DFT results

* Heusler Co$_2$VSi, isolated Cu solute atom: r2SCAN meta-GGA Cu solution energy E$_{sol}$ -0.26 eV, enthalpy of dissolution per Cu atom at saturation -0.26 eV, V(cell with one Cu solute) − V(pristine cell) -0.4 Å³, heat of solution at saturation minus that from the element 0.00 eV